Relaxed structures from a DFT study of Ir(CH2CHCHCH2)Cp adsorbed on Ir(111) precovered with 5.6 NH per nm²

They can include metastable forms and reference structures, such as a clean host or a free molecule. Learned potentials proposed many of the starting structures, and made any amorphous part.

A slab (C9H20Ir151N9), relaxed in rev-vdW-DF2 with the first 100 atoms held:
189
Lattice="13.643 0 0 -6.8215 11.8152 0 0 0 32.5" pbc="T T F"
Ir 1.364 0.788 6
Ir 4.093 0.788 6
Ir 6.821 0.788 6
Ir 9.55 0.788 6
Ir 12.279 0.788 6
Ir 0 3.151 6
Ir 2.729 3.151 6
Ir 5.457 3.151 6
Ir 8.186 3.151 6
Ir 10.914 3.151 6
Ir -1.364 5.514 6
Ir 1.364 5.514 6
Ir 4.093 5.514 6
Ir 6.822 5.514 6
Ir 9.55 5.514 6
Ir -2.729 7.877 6
Ir 0 7.877 6
Ir 2.729 7.877 6
Ir 5.457 7.877 6
Ir 8.186 7.877 6
Ir -4.093 10.24 6
Ir -1.364 10.24 6
Ir 1.364 10.24 6
Ir 4.093 10.24 6
Ir 6.822 10.24 6
Ir 0 0 8.228
Ir 2.729 0 8.228
Ir 5.457 0 8.228
Ir 8.186 0 8.228
Ir 10.914 0 8.228
Ir -1.364 2.363 8.228
Ir 1.364 2.363 8.228
Ir 4.093 2.363 8.228
Ir 6.822 2.363 8.228
Ir 9.55 2.363 8.228
Ir -2.729 4.726 8.228
Ir 0 4.726 8.228
Ir 2.729 4.726 8.228
Ir 5.457 4.726 8.228
Ir 8.186 4.726 8.228
Ir -4.093 7.089 8.228
Ir -1.364 7.089 8.228
Ir 1.364 7.089 8.228
Ir 4.093 7.089 8.228
Ir 6.821 7.089 8.228
Ir -5.457 9.452 8.228
Ir -2.729 9.452 8.228
Ir 0 9.452 8.228
Ir 2.729 9.452 8.228
Ir 5.457 9.452 8.228
Ir 0 1.575 10.456
Ir 2.729 1.575 10.456
Ir 5.457 1.575 10.456
Ir 8.186 1.575 10.456
Ir 10.914 1.575 10.456
Ir -1.364 3.938 10.456
Ir 1.364 3.938 10.456
Ir 4.093 3.938 10.456
Ir 6.822 3.938 10.456
Ir 9.55 3.938 10.456
Ir -2.729 6.301 10.456
Ir 0 6.301 10.456
Ir 2.729 6.301 10.456
Ir 5.457 6.301 10.456
Ir 8.186 6.301 10.456
Ir -4.093 8.665 10.456
Ir -1.364 8.665 10.456
Ir 1.364 8.665 10.456
Ir 4.093 8.665 10.456
Ir 6.821 8.665 10.456
Ir -5.457 11.027 10.456
Ir -2.729 11.027 10.456
Ir 0 11.027 10.456
Ir 2.729 11.027 10.456
Ir 5.457 11.027 10.456
Ir 1.364 0.788 12.684
Ir 4.093 0.788 12.684
Ir 6.821 0.788 12.684
Ir 9.55 0.788 12.684
Ir 12.279 0.788 12.684
Ir 0 3.151 12.684
Ir 2.729 3.151 12.684
Ir 5.457 3.151 12.684
Ir 8.186 3.151 12.684
Ir 10.914 3.151 12.684
Ir -1.364 5.514 12.684
Ir 1.364 5.514 12.684
Ir 4.093 5.514 12.684
Ir 6.822 5.514 12.684
Ir 9.55 5.514 12.684
Ir -2.729 7.877 12.684
Ir 0 7.877 12.684
Ir 2.729 7.877 12.684
Ir 5.457 7.877 12.684
Ir 8.186 7.877 12.684
Ir -4.093 10.24 12.684
Ir -1.364 10.24 12.684
Ir 1.364 10.24 12.684
Ir 4.093 10.24 12.684
Ir 6.822 10.24 12.684
Ir 13.64 0 14.846
Ir 2.734 0 14.921
Ir 8.185 0.009 14.893
Ir 1.368 2.36 14.926
Ir 4.092 2.372 14.891
Ir 6.815 2.361 14.923
Ir 9.548 2.367 14.871
Ir 12.28 2.355 14.929
Ir -0.001 4.727 14.857
Ir 2.725 4.735 14.925
Ir 5.454 4.724 14.853
Ir 8.184 4.718 14.925
Ir 10.915 4.717 14.913
Ir -4.092 7.096 14.889
Ir -1.368 7.084 14.925
Ir 1.354 7.095 14.919
Ir 4.102 7.087 14.895
Ir 6.828 7.073 14.901
Ir -0.002 9.438 14.927
Ir -5.456 9.453 14.908
Ir -2.726 9.458 14.879
Ir 2.733 9.454 14.883
Ir 5.459 9.451 14.914
Ir -1.359 11.807 14.919
Ir 4.089 11.814 14.926
Ir 0 1.567 17.126
Ir 8.152 1.603 17.133
Ir 10.897 1.575 17.12
Ir -1.316 3.911 17.129
Ir 6.771 3.911 17.127
Ir -2.731 6.292 17.139
Ir -0.035 6.31 17.149
Ir 2.731 6.312 17.118
Ir 5.499 6.31 17.148
Ir -1.377 8.625 17.137
Ir 6.824 8.614 17.066
Ir -4.134 8.699 17.147
Ir -5.496 10.999 17.133
Ir 0.044 11.035 17.122
Ir 5.399 10.996 17.143
Ir 5.5 1.539 17.16
Ir 2.741 1.607 17.156
Ir 1.418 3.909 17.158
Ir 9.553 3.937 17.235
Ir 4.06 3.976 17.159
Ir 8.19 6.338 17.157
Ir 4.16 8.655 17.168
Ir -2.739 11.021 17.223
Ir 2.755 11.028 17.157
Ir 1.32 8.634 17.306
N 4.098 0.843 18.436
N 9.54 2.286 18.434
N 0.039 4.721 18.392
N 5.451 4.736 18.407
N 9.543 5.577 18.436
N 2.813 7.829 18.431
N -2.727 9.374 18.428
N 1.372 10.319 18.446
N 6.783 11.797 18.36
H 13.561 0.001 19.408
H 0.053 4.698 19.417
H 5.45 4.742 19.431
H 4.094 0.845 19.461
H 9.542 2.264 19.459
H 9.54 5.589 19.46
H 2.838 7.812 19.455
H -2.735 9.36 19.453
H 1.358 10.338 19.471
H 4.082 11.285 19.954
H 0.285 2.237 20.126
H 5.989 9.417 20.179
H 1.773 0.842 20.251
C 4.532 10.963 20.894
C -0.319 2.136 21.035
H -1.253 2.704 20.994
C 5.554 9.97 21.011
C 1.614 0.288 21.184
H -4.603 11.194 21.26
Ir 13.181 0.103 21.721
C 4.236 11.452 22.217
C 0.309 1.993 22.327
C 1.341 1 22.409
C 5.89 9.838 22.405
H 10.316 0.391 22.466
H 6.626 9.154 22.819
C 5.065 10.743 23.147
H -0.055 2.486 23.231
H 1.775 0.727 23.373
H 5.076 10.881 24.225

A slab (C9H20Ir151N9), relaxed in rev-vdW-DF2 with the first 100 atoms held:
189
Lattice="13.643 0 0 -6.8215 11.8152 0 0 0 32.5" pbc="T T F"
Ir 1.364 0.788 6
Ir 4.093 0.788 6
Ir 6.821 0.788 6
Ir 9.55 0.788 6
Ir 12.279 0.788 6
Ir 0 3.151 6
Ir 2.729 3.151 6
Ir 5.457 3.151 6
Ir 8.186 3.151 6
Ir 10.914 3.151 6
Ir -1.364 5.514 6
Ir 1.364 5.514 6
Ir 4.093 5.514 6
Ir 6.822 5.514 6
Ir 9.55 5.514 6
Ir -2.729 7.877 6
Ir 0 7.877 6
Ir 2.729 7.877 6
Ir 5.457 7.877 6
Ir 8.186 7.877 6
Ir -4.093 10.24 6
Ir -1.364 10.24 6
Ir 1.364 10.24 6
Ir 4.093 10.24 6
Ir 6.822 10.24 6
Ir 0 0 8.228
Ir 2.729 0 8.228
Ir 5.457 0 8.228
Ir 8.186 0 8.228
Ir 10.914 0 8.228
Ir -1.364 2.363 8.228
Ir 1.364 2.363 8.228
Ir 4.093 2.363 8.228
Ir 6.822 2.363 8.228
Ir 9.55 2.363 8.228
Ir -2.729 4.726 8.228
Ir 0 4.726 8.228
Ir 2.729 4.726 8.228
Ir 5.457 4.726 8.228
Ir 8.186 4.726 8.228
Ir -4.093 7.089 8.228
Ir -1.364 7.089 8.228
Ir 1.364 7.089 8.228
Ir 4.093 7.089 8.228
Ir 6.821 7.089 8.228
Ir -5.457 9.452 8.228
Ir -2.729 9.452 8.228
Ir 0 9.452 8.228
Ir 2.729 9.452 8.228
Ir 5.457 9.452 8.228
Ir 0 1.575 10.456
Ir 2.729 1.575 10.456
Ir 5.457 1.575 10.456
Ir 8.186 1.575 10.456
Ir 10.914 1.575 10.456
Ir -1.364 3.938 10.456
Ir 1.364 3.938 10.456
Ir 4.093 3.938 10.456
Ir 6.822 3.938 10.456
Ir 9.55 3.938 10.456
Ir -2.729 6.301 10.456
Ir 0 6.301 10.456
Ir 2.729 6.301 10.456
Ir 5.457 6.301 10.456
Ir 8.186 6.301 10.456
Ir -4.093 8.665 10.456
Ir -1.364 8.665 10.456
Ir 1.364 8.665 10.456
Ir 4.093 8.665 10.456
Ir 6.821 8.665 10.456
Ir -5.457 11.027 10.456
Ir -2.729 11.027 10.456
Ir 0 11.027 10.456
Ir 2.729 11.027 10.456
Ir 5.457 11.027 10.456
Ir 1.364 0.788 12.684
Ir 4.093 0.788 12.684
Ir 6.821 0.788 12.684
Ir 9.55 0.788 12.684
Ir 12.279 0.788 12.684
Ir 0 3.151 12.684
Ir 2.729 3.151 12.684
Ir 5.457 3.151 12.684
Ir 8.186 3.151 12.684
Ir 10.914 3.151 12.684
Ir -1.364 5.514 12.684
Ir 1.364 5.514 12.684
Ir 4.093 5.514 12.684
Ir 6.822 5.514 12.684
Ir 9.55 5.514 12.684
Ir -2.729 7.877 12.684
Ir 0 7.877 12.684
Ir 2.729 7.877 12.684
Ir 5.457 7.877 12.684
Ir 8.186 7.877 12.684
Ir -4.093 10.24 12.684
Ir -1.364 10.24 12.684
Ir 1.364 10.24 12.684
Ir 4.093 10.24 12.684
Ir 6.822 10.24 12.684
Ir 2.73 -0.001 14.902
Ir 8.183 0.007 14.898
Ir 13.64 0.002 14.85
Ir 1.366 2.36 14.919
Ir 4.092 2.372 14.896
Ir 6.816 2.368 14.925
Ir 9.546 2.368 14.873
Ir 12.278 2.352 14.93
Ir -0.002 4.724 14.854
Ir 2.726 4.734 14.924
Ir 5.456 4.726 14.853
Ir 8.184 4.729 14.947
Ir 10.91 4.719 14.916
Ir -4.091 7.093 14.879
Ir -1.37 7.075 14.916
Ir 1.355 7.095 14.916
Ir 4.103 7.088 14.899
Ir 6.826 7.078 14.917
Ir 0.003 9.444 14.912
Ir -5.459 9.456 14.896
Ir -2.727 9.451 14.906
Ir 2.734 9.455 14.881
Ir 5.465 9.454 14.918
Ir -1.363 11.81 14.905
Ir 4.085 11.81 14.928
Ir -0.003 1.569 17.123
Ir 8.145 1.589 17.131
Ir 10.898 1.569 17.121
Ir -1.321 3.916 17.122
Ir 6.765 3.918 17.129
Ir -0.041 6.315 17.148
Ir 2.717 6.308 17.116
Ir 5.46 6.279 17.137
Ir -1.418 8.634 17.067
Ir 6.785 8.65 17.133
Ir -5.46 11.024 17.139
Ir 0.003 11.017 17.134
Ir 5.402 10.993 17.134
Ir 5.497 1.526 17.159
Ir 2.739 1.601 17.162
Ir 1.412 3.907 17.155
Ir 9.56 3.917 17.211
Ir 4.051 3.959 17.162
Ir -2.702 6.32 17.154
Ir -4.077 8.74 17.169
Ir 4.149 8.653 17.166
Ir -2.738 10.989 17.157
Ir 2.741 11.028 17.156
Ir 8.178 6.303 17.276
Ir 1.307 8.629 17.295
N 4.098 0.769 18.405
N 9.533 2.277 18.428
N 0.034 4.722 18.389
N 5.43 4.715 18.418
N 9.63 5.514 18.441
N 2.8 7.827 18.427
N 8.172 7.984 18.423
N 1.35 10.31 18.437
N 6.792 11.797 18.352
H 4.098 0.759 19.428
H 0.042 4.699 19.414
H 5.428 4.71 19.442
H 8.188 8.008 19.447
H 6.739 11.813 19.4
H 9.535 2.264 19.453
H 9.642 5.504 19.466
H 2.814 7.814 19.451
H 1.321 10.325 19.461
H 0.081 2.236 20.034
H 5.938 9.511 20.022
H 3.909 11.245 20.071
H 1.684 0.999 20.322
H 12.098 2.597 20.78
C -0.567 2.124 20.911
C 5.546 9.984 20.923
C 4.447 10.898 20.954
C 1.518 0.481 21.275
H -4.617 11.461 21.439
Ir 13.084 0.122 21.702
C -0.012 2.109 22.242
C 6.007 9.805 22.278
C 4.209 11.268 22.325
C 1.104 1.228 22.439
H 6.825 9.162 22.593
H 10.253 0.125 22.678
H -0.479 2.609 23.093
C 5.167 10.584 23.139
H 1.501 1.054 23.441
H 5.253 10.655 24.22

A slab (C9H20Ir151N9), relaxed in rev-vdW-DF2 with the first 100 atoms held:
189
Lattice="13.643 0 0 -6.8215 11.8152 0 0 0 32.5" pbc="T T F"
Ir 1.364 0.788 6
Ir 4.093 0.788 6
Ir 6.821 0.788 6
Ir 9.55 0.788 6
Ir 12.279 0.788 6
Ir 0 3.151 6
Ir 2.729 3.151 6
Ir 5.457 3.151 6
Ir 8.186 3.151 6
Ir 10.914 3.151 6
Ir -1.364 5.514 6
Ir 1.364 5.514 6
Ir 4.093 5.514 6
Ir 6.822 5.514 6
Ir 9.55 5.514 6
Ir -2.729 7.877 6
Ir 0 7.877 6
Ir 2.729 7.877 6
Ir 5.457 7.877 6
Ir 8.186 7.877 6
Ir -4.093 10.24 6
Ir -1.364 10.24 6
Ir 1.364 10.24 6
Ir 4.093 10.24 6
Ir 6.822 10.24 6
Ir 0 0 8.228
Ir 2.729 0 8.228
Ir 5.457 0 8.228
Ir 8.186 0 8.228
Ir 10.914 0 8.228
Ir -1.364 2.363 8.228
Ir 1.364 2.363 8.228
Ir 4.093 2.363 8.228
Ir 6.822 2.363 8.228
Ir 9.55 2.363 8.228
Ir -2.729 4.726 8.228
Ir 0 4.726 8.228
Ir 2.729 4.726 8.228
Ir 5.457 4.726 8.228
Ir 8.186 4.726 8.228
Ir -4.093 7.089 8.228
Ir -1.364 7.089 8.228
Ir 1.364 7.089 8.228
Ir 4.093 7.089 8.228
Ir 6.821 7.089 8.228
Ir -5.457 9.452 8.228
Ir -2.729 9.452 8.228
Ir 0 9.452 8.228
Ir 2.729 9.452 8.228
Ir 5.457 9.452 8.228
Ir 0 1.575 10.456
Ir 2.729 1.575 10.456
Ir 5.457 1.575 10.456
Ir 8.186 1.575 10.456
Ir 10.914 1.575 10.456
Ir -1.364 3.938 10.456
Ir 1.364 3.938 10.456
Ir 4.093 3.938 10.456
Ir 6.822 3.938 10.456
Ir 9.55 3.938 10.456
Ir -2.729 6.301 10.456
Ir 0 6.301 10.456
Ir 2.729 6.301 10.456
Ir 5.457 6.301 10.456
Ir 8.186 6.301 10.456
Ir -4.093 8.665 10.456
Ir -1.364 8.665 10.456
Ir 1.364 8.665 10.456
Ir 4.093 8.665 10.456
Ir 6.821 8.665 10.456
Ir -5.457 11.027 10.456
Ir -2.729 11.027 10.456
Ir 0 11.027 10.456
Ir 2.729 11.027 10.456
Ir 5.457 11.027 10.456
Ir 1.364 0.788 12.684
Ir 4.093 0.788 12.684
Ir 6.821 0.788 12.684
Ir 9.55 0.788 12.684
Ir 12.279 0.788 12.684
Ir 0 3.151 12.684
Ir 2.729 3.151 12.684
Ir 5.457 3.151 12.684
Ir 8.186 3.151 12.684
Ir 10.914 3.151 12.684
Ir -1.364 5.514 12.684
Ir 1.364 5.514 12.684
Ir 4.093 5.514 12.684
Ir 6.822 5.514 12.684
Ir 9.55 5.514 12.684
Ir -2.729 7.877 12.684
Ir 0 7.877 12.684
Ir 2.729 7.877 12.684
Ir 5.457 7.877 12.684
Ir 8.186 7.877 12.684
Ir -4.093 10.24 12.684
Ir -1.364 10.24 12.684
Ir 1.364 10.24 12.684
Ir 4.093 10.24 12.684
Ir 6.822 10.24 12.684
Ir 6.818 11.813 14.847
Ir 8.187 0.008 14.895
Ir 1.365 2.359 14.929
Ir 4.091 2.371 14.891
Ir 6.814 2.361 14.922
Ir 9.548 2.367 14.871
Ir 12.282 2.353 14.929
Ir -0.001 4.727 14.855
Ir 2.726 4.736 14.924
Ir 5.454 4.724 14.853
Ir 8.183 4.717 14.924
Ir 10.914 4.717 14.909
Ir -4.094 7.096 14.888
Ir -1.371 7.083 14.923
Ir 1.357 7.095 14.916
Ir 4.102 7.088 14.896
Ir 6.828 7.075 14.901
Ir -0.001 9.438 14.927
Ir -5.455 9.455 14.912
Ir -2.726 9.458 14.879
Ir 2.734 9.455 14.884
Ir 5.459 9.455 14.919
Ir -4.088 11.813 14.923
Ir -1.36 11.806 14.918
Ir 4.091 11.812 14.93
Ir -0.001 1.556 17.124
Ir 8.151 1.603 17.131
Ir 10.895 1.575 17.12
Ir -1.324 3.911 17.118
Ir 6.77 3.91 17.126
Ir -2.734 6.292 17.139
Ir -0.035 6.315 17.142
Ir 2.73 6.31 17.12
Ir 5.499 6.309 17.146
Ir -1.377 8.623 17.136
Ir 6.824 8.614 17.066
Ir -4.133 8.697 17.146
Ir -5.504 11.002 17.135
Ir 0.043 11.035 17.122
Ir 5.499 1.538 17.158
Ir 2.74 1.605 17.156
Ir 1.422 3.907 17.156
Ir 9.552 3.937 17.235
Ir 4.059 3.975 17.161
Ir 8.189 6.337 17.156
Ir 4.16 8.654 17.169
Ir -2.737 11.017 17.223
Ir 2.756 11.025 17.159
Ir 5.402 11 17.163
Ir 1.319 8.633 17.308
N 4.097 0.84 18.435
N 9.535 2.286 18.434
N 0.034 4.721 18.363
N 5.452 4.737 18.407
N 9.54 5.575 18.438
N 2.814 7.828 18.433
N -2.726 9.37 18.429
N 1.371 10.319 18.445
N 6.789 11.801 18.397
H 0.009 4.69 19.402
H 5.455 4.747 19.431
H 6.783 11.813 19.423
H 4.102 0.839 19.46
H 9.523 2.259 19.459
H 9.53 5.585 19.463
H 2.848 7.818 19.457
H -2.732 9.347 19.454
H 1.358 10.341 19.469
H 12.222 2.443 19.923
H -1.785 6.384 19.947
H 1.24 2.762 20.169
H 0.694 6.716 20.263
C -0.889 2.588 20.864
C 0.525 2.763 20.992
C -1.36 6.384 20.956
C 0.051 6.571 21.136
Ir -0.511 4.631 21.842
H -3.115 5.67 22.012
C -1.462 2.668 22.175
C -2.092 6.034 22.15
H 11.124 2.571 22.415
C 0.821 2.955 22.382
C 0.538 6.38 22.481
H 1.621 6.293 22.604
H 1.811 3.112 22.804
C -0.405 2.86 23.133
H -1.966 6.622 23.065
H 0.047 6.886 23.318
H -0.509 2.904 24.212

A slab (H9Ir150N9), relaxed in rev-vdW-DF2 with the first 100 atoms held:
168
Lattice="13.643 0 0 -6.8215 11.8152 0 0 0 32.5" pbc="T T F"
Ir 1.364 0.788 6
Ir 4.093 0.788 6
Ir 6.821 0.788 6
Ir 9.55 0.788 6
Ir 12.279 0.788 6
Ir 0 3.151 6
Ir 2.729 3.151 6
Ir 5.457 3.151 6
Ir 8.186 3.151 6
Ir 10.914 3.151 6
Ir -1.364 5.514 6
Ir 1.364 5.514 6
Ir 4.093 5.514 6
Ir 6.822 5.514 6
Ir 9.55 5.514 6
Ir -2.729 7.877 6
Ir 0 7.877 6
Ir 2.729 7.877 6
Ir 5.457 7.877 6
Ir 8.186 7.877 6
Ir -4.093 10.24 6
Ir -1.364 10.24 6
Ir 1.364 10.24 6
Ir 4.093 10.24 6
Ir 6.822 10.24 6
Ir 0 0 8.228
Ir 2.729 0 8.228
Ir 5.457 0 8.228
Ir 8.186 0 8.228
Ir 10.914 0 8.228
Ir -1.364 2.363 8.228
Ir 1.364 2.363 8.228
Ir 4.093 2.363 8.228
Ir 6.822 2.363 8.228
Ir 9.55 2.363 8.228
Ir -2.729 4.726 8.228
Ir 0 4.726 8.228
Ir 2.729 4.726 8.228
Ir 5.457 4.726 8.228
Ir 8.186 4.726 8.228
Ir -4.093 7.089 8.228
Ir -1.364 7.089 8.228
Ir 1.364 7.089 8.228
Ir 4.093 7.089 8.228
Ir 6.821 7.089 8.228
Ir -5.457 9.452 8.228
Ir -2.729 9.452 8.228
Ir 0 9.452 8.228
Ir 2.729 9.452 8.228
Ir 5.457 9.452 8.228
Ir 0 1.575 10.456
Ir 2.729 1.575 10.456
Ir 5.457 1.575 10.456
Ir 8.186 1.575 10.456
Ir 10.914 1.575 10.456
Ir -1.364 3.938 10.456
Ir 1.364 3.938 10.456
Ir 4.093 3.938 10.456
Ir 6.822 3.938 10.456
Ir 9.55 3.938 10.456
Ir -2.729 6.301 10.456
Ir 0 6.301 10.456
Ir 2.729 6.301 10.456
Ir 5.457 6.301 10.456
Ir 8.186 6.301 10.456
Ir -4.093 8.665 10.456
Ir -1.364 8.665 10.456
Ir 1.364 8.665 10.456
Ir 4.093 8.665 10.456
Ir 6.821 8.665 10.456
Ir -5.457 11.027 10.456
Ir -2.729 11.027 10.456
Ir 0 11.027 10.456
Ir 2.729 11.027 10.456
Ir 5.457 11.027 10.456
Ir 1.364 0.788 12.684
Ir 4.093 0.788 12.684
Ir 6.821 0.788 12.684
Ir 9.55 0.788 12.684
Ir 12.279 0.788 12.684
Ir 0 3.151 12.684
Ir 2.729 3.151 12.684
Ir 5.457 3.151 12.684
Ir 8.186 3.151 12.684
Ir 10.914 3.151 12.684
Ir -1.364 5.514 12.684
Ir 1.364 5.514 12.684
Ir 4.093 5.514 12.684
Ir 6.822 5.514 12.684
Ir 9.55 5.514 12.684
Ir -2.729 7.877 12.684
Ir 0 7.877 12.684
Ir 2.729 7.877 12.684
Ir 5.457 7.877 12.684
Ir 8.186 7.877 12.684
Ir -4.093 10.24 12.684
Ir -1.364 10.24 12.684
Ir 1.364 10.24 12.684
Ir 4.093 10.24 12.684
Ir 6.822 10.24 12.684
Ir 8.184 0.006 14.899
Ir 13.639 0.002 14.853
Ir 1.364 2.36 14.922
Ir 4.091 2.371 14.896
Ir 6.816 2.368 14.923
Ir 9.547 2.367 14.873
Ir 12.28 2.352 14.933
Ir -0.003 4.724 14.854
Ir 2.726 4.734 14.923
Ir 5.456 4.726 14.852
Ir 8.184 4.729 14.945
Ir 10.911 4.718 14.916
Ir -4.091 7.094 14.878
Ir -1.371 7.075 14.915
Ir 1.355 7.095 14.915
Ir 4.103 7.089 14.899
Ir 6.826 7.08 14.917
Ir 0.003 9.444 14.911
Ir -5.458 9.458 14.898
Ir -2.727 9.451 14.905
Ir 2.734 9.456 14.882
Ir 5.463 9.458 14.921
Ir -4.093 11.813 14.903
Ir -1.363 11.81 14.903
Ir 4.089 11.809 14.931
Ir -0.004 1.563 17.129
Ir 8.143 1.589 17.128
Ir 10.897 1.569 17.119
Ir -1.322 3.916 17.123
Ir 6.765 3.917 17.127
Ir -0.041 6.316 17.145
Ir 2.716 6.307 17.114
Ir 5.46 6.278 17.135
Ir -1.418 8.634 17.066
Ir 6.784 8.649 17.13
Ir -5.466 11.027 17.139
Ir 0.002 11.018 17.134
Ir 5.407 10.995 17.147
Ir 5.496 1.526 17.156
Ir 2.738 1.601 17.159
Ir 1.413 3.907 17.154
Ir 9.558 3.917 17.208
Ir 4.051 3.958 17.161
Ir -2.702 6.319 17.154
Ir -4.077 8.739 17.168
Ir 4.15 8.652 17.167
Ir -2.736 10.988 17.154
Ir 2.742 11.027 17.154
Ir 8.178 6.303 17.275
Ir 1.307 8.63 17.294
N 4.097 0.767 18.401
N 9.531 2.277 18.423
N 0.035 4.724 18.386
N 5.431 4.715 18.416
N 9.629 5.513 18.44
N 2.798 7.825 18.425
N 8.17 7.984 18.419
N 1.351 10.311 18.434
N 6.797 11.797 18.385
H 4.103 0.756 19.424
H 9.534 2.258 19.448
H 0.045 4.713 19.41
H 5.432 4.711 19.441
H 2.811 7.81 19.449
H 8.172 8.011 19.443
H 6.789 11.804 19.409
H 9.64 5.504 19.465
H 1.33 10.335 19.458
